Calculated properties

We ran GGA-PBEsol on Hf$_4$Ge$_3$Sn (space group Cmm2, orthorhombic) (remark: doubtful: it relaxed to a cell whose proportions differ from the given one's by over 8%) and found that its DOS within ~0.2 eV of E$_F$ is 0.624 states/eV per atom.